{"compound": "low-temperature monoclinic BaBiO3", "space_group": "P21/c, #14", "method": "WC", "remark": "doubtful: it includes the strain energy of another functional's geometry", "formation energy [eV/atom]": -1.9}